NaCl-type calcium sulfide, ε_biax = +2.4% in the (001) plane by PBE+D3(BJ) => energy difference ΔE with respect to the unstrained lattice 11.02 meV/atom, mean biaxial stress (tension positive) 3.264 GPa
O3-sodium cobalt oxide [R3̄m, No. 166], ε_biax = +0.5% in the (0001) plane by PBEsol => calculated smallest valence-to-conduction band gap at the same k-point 0.911 eV